Computed values

We ran GGA-PBEsol on a 5-atom zinc cluster on oxygen-covered W(110) (1/2 monolayer, three-fold hollows, 2×1) (unreacted with the surface) (remark: the same calculation in r2SCAN+rVV10 missed its lab check; a larger cell may hold a lower, longer shape; the flat form isn't level) and found that its energy of the heaped or upright form relative to the flat-lying form is 0.34 eV.

We ran GGA-PBEsol on a 3-atom Mo cluster on bare monoclinic WO3(001) (unreacted with the surface) (remark: the same calculation in r2SCAN+rVV10 missed its lab check; may include a change of the surface itself; an atom lies within the surface; rests on an intact structure that is metastable against reacting with the surface) and found that its energy of the heaped or upright form relative to the flat-lying form is -0.32 eV.

When a 4-atom Mg cluster on bare GaAs(110) (unreacted with the surface) is calculated with r2SCAN+rVV10 (remark: this method missed its lab check; a larger cell may hold a lower, longer shape; the heaped form may be barely stable, or a saddle; the flat form isn't level), the energy of the heaped or upright form relative to the flat-lying form is 1.58 eV.

We ran r2SCAN+rVV10 on a 6-atom Bi cluster on Ag(111) (unreacted with the surface) (remark: this method missed its lab check; a larger cell may hold a lower, longer shape) and found that its energy of the heaped or upright form relative to the flat-lying form is 2.16 eV.

When a 5-atom palladium cluster supported on monolayer HfS2 in the 1T phase (unreacted with the surface) is calculated with GGA-PBEsol (remark: the same calculation in r2SCAN+rVV10 missed its lab check), the energy of the heaped or upright form relative to the flat-lying form is 1.44 eV.

We ran r2SCAN+rVV10 on a 3-atom Re cluster on the β-Si3N4(10-10) surface terminated by 4.5 NH2 and 4.5 NH per nm² (unreacted with the surface) (remark: this method missed its lab check; may include a change of the surface itself; rests on an intact structure that is metastable against reacting with the surface; the flat form isn't level) and found that its energy of the heaped or upright form relative to the flat-lying form is 0.02 eV.

When adsorbed Bi cluster of size n = 5 on Al(111) (unreacted with the surface) is calculated with RPBE (remark: the same calculation in r2SCAN+rVV10 missed its lab check), the energy of the heaped or upright form relative to the flat-lying form is 0.42 eV.

When a 4-atom Al cluster on clean TiSi2(001) in the C54 structure (unreacted with the surface) is calculated with GGA-PBEsol (remark: the same calculation in r2SCAN+rVV10 missed its lab check; the thin slab distorts; the surface is metastable, as it has a lower form), the energy of the heaped or upright form relative to the flat-lying form is 1.30 eV.

We ran HSE06+D3(BJ)//r2SCAN+rVV10 on Re_2/ML-WS2 (ML = monolayer) (unreacted with the surface) (remark: the same calculation in r2SCAN+rVV10 missed its lab check; rests on an intact structure that is metastable against reacting with the surface) and found that its energy of the heaped or upright form relative to the flat-lying form is -0.84 eV.

When a cluster of 5 Ni atoms on the bare TiC(100) surface (unreacted with the surface) is calculated with RPBE (remark: the same calculation in r2SCAN+rVV10 missed its lab check), the energy of the heaped or upright form relative to the flat-lying form is -0.40 eV.

We ran HSE06+D3(BJ)//r2SCAN+rVV10 on Fe 2-atom cluster on α-cristobalite SiO2(101) with 4.9 F per square nanometre (unreacted with the surface) (remark: the same calculation in r2SCAN+rVV10 missed its lab check; the two forms lie at unlike depths, so it's no preference of shape; rests on an intact structure that is metastable against reacting with the surface; the heaped form may be barely stable, or a saddle; the flat form isn't level) and found that its energy of the heaped or upright form relative to the flat-lying form is 0.18 eV.

We ran r2SCAN+rVV10 on a 5-atom Mg cluster on hydroxylated monoclinic HfO2(-111), with 2.3 terminal OH and 2.3 bridging OH per nm² (unreacted with the surface) (remark: this method missed its lab check) and found that its energy of the heaped or upright form relative to the flat-lying form is -0.03 eV.

We ran r2SCAN+rVV10 on a 5-atom Au cluster on monolayer MoSe2 (unreacted with the surface) (remark: this method missed its lab check; the program warned about an electronic state; the flat form isn't level) and found that its energy of the heaped or upright form relative to the flat-lying form is -0.08 eV.

We ran GGA-PBEsol on Ti_5/ML-MoTe2 (ML = monolayer) (unreacted with the surface) (remark: the same calculation in r2SCAN+rVV10 missed its lab check; the program warned about an electronic state; the flat form isn't level) and found that its energy of the heaped or upright form relative to the flat-lying form is -1.21 eV.

We ran GGA-PBEsol on Nb_5 on O-terminated TiN(111), O filling every site of the next N layer (unreacted with the surface) (remark: the same calculation in r2SCAN+rVV10 missed its lab check; a larger cell may hold a lower, longer shape; an idealized termination; the flat form isn't level) and found that its energy of the heaped or upright form relative to the flat-lying form is -0.88 eV.

We ran GGA-PBEsol on a cluster of 3 W atoms on the bare IrO2(110) surface (unreacted with the surface) (remark: the same calculation in r2SCAN+rVV10 missed its lab check; may include a change of the surface itself; rests on an intact structure that is metastable against reacting with the surface; the thin slab distorts) and found that its energy of the heaped or upright form relative to the flat-lying form is 1.12 eV.